r2SCAN predicts that barium tin oxide (0001) in No. 148 has an IP of 2.9 eV. Measurements on BaSnO3 (Pm-3m) find an ionisation energy of 7.01 eV. r2SCAN predicts that NiAs-type PtBi in P63/mmc has a modulus of rigidity (G) of 32 GPa and a Young's modulus of elasticity of 88 GPa. r2SCAN predicts that CuPS in No. 60 has a relative mass loss Δm/m0 for the first S removal step of 5.1 %. r2SCAN gives C4RhSc3 in No. 12 a calculated density of 5.12 g/cm3, a ΔE vs. competing phases of -28 meV/atom, a cohesive energy Ec of 6.62 eV per atom and a DOS at the Fermi level of 0.19 per eV per atom. r2SCAN gives Al5As3S3 in Pmm2 a modulus of rigidity (G) of 30 GPa and a Young's modulus of elasticity of 75 GPa. r2SCAN gives Co2CuGe2 (01-11) in No. 156 a surface energy of 1.4 J/m2. r2SCAN gives B3Mn2 in No. 63 (remark: the magnetic order is undecided) a maximum local magnetic moment of 2.79 μB, a μ0M of 0.00 T, an abs(P(EF)) of 0.00 % and a min(E_non-FM) − EFM of -4 meV per magnetic atom. diffusion Monte Carlo on cohesion (with LDA's fixed nodes, against r2SCAN+rVV10) predicts that Rb2S3Si in No. 12 has a ΔE_coh (DMC − DFT) of -0.08 eV per atom.